{"compound": "AlN(10-10), with one NH2 on each top Al and one H on each top N", "system": "band of the N-C stretch of CH3 bonded to N (the 3rd highest in wavenumber of 3 such; 2 modes per cell) at the reacting site after the step N-H* + Hf(NEtMe)4 → N-Hf(NEtMe)3* + HNEtMe, 0.9 nm² cell", "method": "r2SCAN+rVV10", "remark": "noisy force constants; the product may have lower forms", "Cartesian force constant of the bonded pair projected onto the bond axis [eV/Å²]": 18.7, "weight of the assigned motion in the band [%]": 32}